Computed values

Fe3CoNi2 (110) (Pmmm), 4.1 Å thin film by MEAM (force field) -> surface energy σ 2.00 J m⁻²
Co3Pd2 (110) (I4/mmm), 5.5 Å thin film by MACE-MPA-0 (machine-learned potential) -> surface energy σ 1.84 J m⁻²
AlB2-type ScB2 (11-20) (P6/mmm), 10.9 Å thin film by DFT-PBEsol -> surface energy σ 3.24 J m⁻²
zinc-blende AlP (F-43m), (110) surface, 7.7 Å film by MACE-MPA-0+D3(BJ) (machine-learned potential) -> surface energy σ 1.09 J m⁻²
Ag3Cd (P63/mmc), (0001) surface, 9.6 Å film by revPBE (remark: doubtful: it includes the strain energy of another functional's geometry) -> surface energy σ 0.48 J m⁻²
chalcopyrite-type ZnGeP2 (110), 3.9 Å thin film by PET-OMat-S (machine-learned potential) -> surface energy σ 0.60 J m⁻²
GaAl2SbAs2 (100) (I-4m2), 6.3 Å thin film by DFT-r2SCAN -> surface energy σ 0.75 J m⁻²
CuSbS2 (100) (Pmn21), 7.7 Å thin film by DFT-PBE (remark: doubtful: it includes the strain energy of another functional's geometry) -> surface energy σ 0.08 J m⁻²
NiAl2 (100) (C2/m), 12.6 Å thin film by PET-OMat-S (machine-learned potential) -> surface energy σ 1.39 J m⁻²
ordered Ga0.5Al0.5P (11-20) (P3m1), 3.9 Å thin film by PET-OMat-S (machine-learned potential) -> surface energy σ 0.62 J m⁻²
In3NPSb (11-20) (P3m1), 8.1 Å thin film by WC (remark: doubtful: it includes the strain energy of another functional's geometry) -> surface energy σ 0.35 J m⁻²
RbAuBr3 (010) (C2/m), 14.9 Å thin film by PBEsol+D3 (remark: doubtful: it includes the strain energy of another functional's geometry) -> surface energy σ 0.31 J m⁻²
Au (111), 11.8 Å thin film by r2SCAN+D3(BJ) (remark: doubtful: it includes the strain energy of another functional's geometry) -> surface energy σ 1.21 J m⁻² [observed: Au (Fm-3m): mean surface energy = 1.4 J/m² (solid-vapor)]
ordered Sn0.5Ge0.5Te (11-20) (R3m), 10.7 Å thin film by DFT-PBEsol -> surface energy σ 0.37 J m⁻²
ordered Mg0.5Cd0.5 (110) (Pmma), 8.2 Å thin film by DFT (LDA) (remark: doubtful: it includes the strain energy of another functional's geometry) -> surface energy σ 0.67 J m⁻²
YScIn2N4 (010) (C2/m), 5.0 Å thin film by DFT-PBEsol -> surface energy σ 2.25 J m⁻²
rock-salt NaBr (110), 6.3 Å thin film by AM05 -> surface energy σ 0.29 J m⁻² [observed: NaBr (Fm-3m): surface energy = 0.178 J/m² ((001) face, extrapolated to 0 K, cleavage or contact angle)]
Ba2CuO3 (100) (Immm), 7.6 Å thin film by DFT-PBE (remark: doubtful: it includes the strain energy of another functional's geometry) -> surface energy σ 0.87 J m⁻²
L21 NbRu2Al (110), 6.4 Å thin film by DFT-r2SCAN (remark: doubtful: it includes the strain energy of another functional's geometry) -> surface energy σ 2.76 J m⁻²
millerite (NiS) (R3m), (11-20) surface, 18.8 Å film by DFT (LDA) -> surface energy σ 1.04 J m⁻²
β-Ge3N4 (0001) (P63/m), 4.6 Å thin film by DFT (LDA) (remark: doubtful: it includes the strain energy of another functional's geometry) -> surface energy σ 2.51 J m⁻²
ZrPtSi (110) (F-43m), 10.8 Å thin film by DFT (LDA) (remark: doubtful: it includes the strain energy of another functional's geometry) -> surface energy σ 2.39 J m⁻²
YNi2B2C (I4/mmm), (100) surface, 5.3 Å film by DFT-PBE -> surface energy σ 2.14 J m⁻²
YSc2In2N5 (010) (Immm), 4.7 Å thin film by DFT-PBE (remark: doubtful: it includes the strain energy of another functional's geometry) -> surface energy σ 0.78 J m⁻²